Calculated properties

## γ-Mg2GeO4, -1% (110) biaxial strain
PET-MAD-S 1.6+D3(BJ) (machine-learned potential) results
energy relative to the unstrained cell: 2.329 meV/atom
mean in-plane stress, positive in tension: -3.789 GPa